DFT results

Formula  Symmetry  System  Functional  Remark  Result
hydroxylated α-Al2O3(0001) (15.3 bridging OH/nm²)  -  band of the symmetric Si-O stretch of O bonded to C and Si (mixed with the skeletal bend at Si bonded to C and three O; the higher in wavenumber of 2 such; one mode per cell) at the reacting site after the step O-H* + SiPh(OMe)3 → O-SiPh(OMe)2* + MeOH, 1.4 nm² cell  PBEsol  such values missed their lab check in r2SCAN+rVV10; the product may have lower forms  harmonic wavenumber 719 cm-1
otherwise H-passivated (110) surface of Si  -  band of the antisymmetric C-H stretch of CH3 bonded to Si (2 modes per cell) at the reacting site after the step SiH3CH3(g) → SiH3* + CH3* (at two bonded surface atoms (bare Si and bare Si)), 1.3 nm² cell  rev-vdW-DF2  the product may have lower forms  harmonic wavenumber (intensity-weighted mean) 3024 cm-1
p(2×2) buckled-dimer reconstruction of clean Ge(100)  -  band of the umbrella of CH3 bonded to N (2 modes per cell) at the reacting site after the step SiMe3(NMe2) → SiMe3* + NMe2*, 1.3 nm² cell  PBEsol  the product may have lower forms  harmonic wavenumber (intensity-weighted mean) 1368 cm-1
AlN(10-10), with one NH2 on each top Al and one H on each top N  -  band of the free N-H stretch of hydrogen-bonded NH2 bonded to Al (one mode per cell) at the reacting site before the step N-H* + N-Hf(NH2)3* → (N)2Hf(NH2)2* + NH3 (earlier: HfCl4 binds at N-H and loses Cl as HCl, then NH3 replaces the grafted group's Cl with NH2, releasing HCl (three times)), 0.9 nm² cell  rev-vdW-DF2  -  harmonic wavenumber 3473 cm-1
(101)-oriented alpha-cristobalite SiO2 with 4.9 Q3 Si-OH surface sites per nm²  -  band of the Si-O stretch of OH bonded to Si (mixed with the motion of the slab's own bonds; bend of OH bonded to Si; the higher in wavenumber of 2 such; 6 modes per cell) at the reacting site before the step O-MoOCl3* + H2O → O-MoOCl2(OH)* + HCl (earlier: MoOCl4 binds at O-H and loses Cl as HCl), 1.6 nm² cell  r2SCAN+rVV10  such values missed their lab check in r2SCAN+rVV10  harmonic wavenumber (intensity-weighted mean) 973 cm-1; harmonic wavenumber with D in place of H 954 cm-1
hexagonal gallium nitride  -  fluorine dopant on a nitrogen site complexed with a beryllium dopant on a gallium site, charge -1, C1 but nearly Cs symmetry, local vibrational mode: the 3rd highest of 4, in a phonon gap  RPBE at r2SCAN's lattice  its lab check passed, but had no case like this  harmonic wavenumber 456 cm-1
(0001) surface of β-Si3N4 bearing 6.0 NH2 and 6.0 NH per square nanometer  -  band of the wag of NH2 bonded to Hf and Si (mixed with the twist of NH2 bonded to Hf and Si; the 2nd highest in wavenumber of 4 such; one mode per cell) at the reacting site after the step N-H* + HfBr4 → N-HfBr3* + HBr, 1.5 nm² cell  r2SCAN+rVV10  such values missed their lab check in r2SCAN+rVV10; the product may have lower forms  harmonic wavenumber 1037 cm-1
zinc-blende gallium arsenide  -  tellurium dopant on an arsenic site complexed with a beryllium dopant on a gallium site, charge 0, C3v symmetry, local vibrational mode: the 2nd highest of 2  RPBE at r2SCAN's lattice  -  harmonic wavenumber (64-site cell, one k-point) 432 cm-1
Ru(0001) (clean)  -  band of the bend of CH bonded to two C and Ru (mixed with the skeletal bend at Ru bonded to 10 C; skeletal bend at CH bonded to two C and two Ru; the 6th highest in wavenumber of 6 such; one mode per cell) at the reacting site after the step RuCp2 → C10H9Ru* + H* (RuCp2 dissociates at a C-H bond of a ring), 1.0 nm² cell  r2SCAN+rVV10  such values missed their lab check in r2SCAN+rVV10; the product may have lower forms  harmonic wavenumber 804 cm-1
hydroxyl-terminated monoclinic HfO2(-111) with 2.3 terminal and 2.3 bridged OH per nm²  -  gain peak (mostly the C-H stretch of CH3 bonded to C) in the infrared difference spectrum (after less before, reacting groups only, field normal to the surface, 20 cm-1 line width) of the step O-H* + GaEt3 → O-GaEt2* + C2H6, 1.3 nm² cell  r2SCAN+rVV10  such values missed their lab check in r2SCAN+rVV10; the product may have lower forms  harmonic wavenumber 3040 cm-1
O-covered Mo(110) (2×1, 0.5 ML, threefold hollows)  -  gain peak (mostly the antisymmetric C-H stretch of CH3 bonded to Si) in the infrared difference spectrum (after less before, reacting groups only, field normal to the surface, 20 cm-1 line width) of the step SiMe3(NMe2) → SiMe3* + NMe2*, 1.1 nm² cell  r2SCAN+rVV10  such values missed their lab check in r2SCAN+rVV10; the product may have lower forms  harmonic wavenumber 3069 cm-1
4H-SiC  P63mc  Cl on C's site next to P on Si's site, 4H polytype, charge 0, Cs symmetry, local vibrational mode: the 2nd highest of 3, mostly of atoms other than the defect's P, in a phonon gap  r2SCAN  its lab check passed, but had no case like this  harmonic wavenumber 670 cm-1; harmonic wavenumber (¹³C in place of ¹²C at a C 1.81 Å from the defect's P) 652 cm-1
cubic Y2O3  Ia-3  N on O's site next to a vacancy of Y, charge +2, C1 symmetry, local vibrational mode: the 2nd highest of 3, an asymmetric O-N-O stretch  HSE06 at r2SCAN's lattice  its lab check passed, but had no case like this  harmonic wavenumber 1338 cm-1
HZO  Pc  tungsten dopant on a hafnium site complexed with a silicon dopant on a hafnium site, polar orthorhombic phase, Hf and Zr in alternate (001) planes, charge +2, C1 symmetry, further mode above the host's phonon bands: the only one, largest on an O with 1 W, 2 Zr and 5 O as neighbours  r2SCAN  -  harmonic wavenumber 836 cm-1
Ir(111) (clean)  -  band of the skeletal bend at CH bonded to two C and Ru (mixed with the antisymmetric Ru-C stretch of CH bonded to two C and Ru; the lower in wavenumber of 2 such; 2 modes per cell) at the reacting site after the step RuCp2 → Ru(C5H5)* + C5H5*, 1.0 nm² cell  r2SCAN+rVV10  such values missed their lab check in r2SCAN+rVV10; the product may have lower forms  harmonic wavenumber (intensity-weighted mean) 578 cm-1; harmonic wavenumber with D in place of H 509 cm-1
monoclinic gallium oxide  -  silicon dopant on a gallium site complexed with an indium dopant on a gallium site, charge +1, at a 6-fold site of Ga and a 4-fold site of Ga, C1 symmetry, local vibrational mode: the 3rd highest of 4, mainly a stretch of O-Si  PBEsol at r2SCAN's lattice  its lab check passed, but had no case like this  harmonic wavenumber 837 cm-1